Simulation summary

Calculations on In substituting for Si at an intrinsic stacking fault (ISF) on (111) in elemental silicon (Si) (Fd-3m, cubic) (charge state -1) with HSE06 on r²SCAN geometries (VASP) (remark: not checked against measurements) yield a segregation energy (on the site nearest the fault plane, negative if bound) of -0.106 eV.
With r²SCAN, we obtain for Mo-site Cd at the energy barrier top for 1/2[1-11] shear on (110) in molybdenum (Mo) (Im-3m, cubic) (remark: not checked against measurements) a segregation energy (on the site nearest the fault plane, negative if bound) of -0.760 eV and a change in the fault energy per 1% of sites (estimated for a dilute random solution) of -32.2 mJ/m².
With PBEsol on rescaled r²SCAN geometries (VASP), we obtain for germanium occupying the carbon site at a triple Shockley fault with (5,3) stacking on the (0001) plane of carborundum (SiC) (P63mc, hexagonal) (4H stacking, Zhdanov indices ordered towards the Si face, total charge 0 e) (remark: not checked against measurements) a segregation energy (on the site nearest the fault plane, negative if bound, from the bulk's cubic site) of 0.007 eV and a segregation energy (on the lowest site near the fault, negative if bound, from the bulk's cubic site) of -0.002 eV.
With HSE06 on r²SCAN geometries, we obtain for interstitial Li at the coherent twin boundary on (111) in ZnSe (F-43m) (a rotation twin, charge +1) (remark: not checked against measurements) a segregation energy (on the lowest site in the fault, negative if bound, from the side of the polar fault on which the guest's energy is lower) of 0.000 eV and a segregation energy (on the lowest site near the fault, negative if bound, from the side of the polar fault on which the guest's energy is lower) of -0.004 eV.
With HSE06 on r²SCAN geometries, we obtain for interstitial Na at the (110) antiphase boundary in indium monoarsenide (InAs) (F-43m, cubic) (laterally displaced from the ideal structure, net charge +1 e (e > 0)) (remark: not checked against measurements) a segregation energy (on the lowest site in the fault, negative if bound) of 0.075 eV and a segregation energy (on the lowest site near the fault, negative if bound) of -0.020 eV.
With RPBE on r²SCAN geometries, we obtain for Sb solute atom at an Ru lattice site near the I2 SF on (0001) of elemental ruthenium (Ru) (P63/mmc, hexagonal) (remark: not checked against measurements; the reference site may not be converged) a segregation energy (on the site nearest the fault plane, negative if bound) of -0.775 eV.
With r²SCAN, we obtain for the Sc monovacancy at the SISF on (111) in scandium trialuminide (Al3Sc) (Pm-3m, cubic) (one half-crystal displaced by 1/3[-1-12] relative to the other) (remark: not checked against measurements) a segregation energy (on the site nearest the fault plane, negative if bound) of -0.340 eV.
With PBEsol on r²SCAN geometries, we obtain for In substituting for Rh at an intrinsic stacking fault (ISF) on (111) in elemental rhodium (Rh) (Fm-3m, cubic) (remark: not checked against measurements) a segregation energy (on the site nearest the fault plane, negative if bound) of -0.125 eV.
Calculations on substitutional Os solute on the W site at a coherent (112) twin boundary in wolfram (W) (Im-3m, cubic) with RPBE on r²SCAN geometries (remark: not checked against measurements) yield a segregation energy (on the site nearest the fault plane, negative if bound) of -0.430 eV and a segregation energy (on the lowest site near the fault, negative if bound) of -0.520 eV.
Calculations on Ta substituting for Ni at the (112) antiphase boundary in nickel monoaluminide (NiAl) (Pm-3m, cubic) (one half-crystal displaced by 1/2[11-1] relative to the other) with PBEsol on r²SCAN geometries (remark: not checked against measurements; may be too low, as whole planes slid) yield a segregation energy (on the site nearest the fault plane, negative if bound) of -1.327 eV.
With PBEsol on r²SCAN geometries, we obtain for silicon on a titanium site at a coherent twin boundary on (111) passing through the cation plane in titanium(III) nitride (TiN) (Fm-3m, cubic) (remark: not checked against measurements; the reference site may not be converged) a segregation energy (on the site nearest the fault plane, negative if bound) of 1.801 eV and a segregation energy (on the lowest site near the fault, negative if bound) of -0.158 eV.
With HSE06 on r²SCAN geometries (VASP), we obtain for Cr_i at the (111) ESF in germanium (Ge) (Fd-3m, cubic) (charge state +1) (remark: not checked against measurements) a segregation energy (on the lowest site in or beside the fault, negative if bound) of -0.112 eV.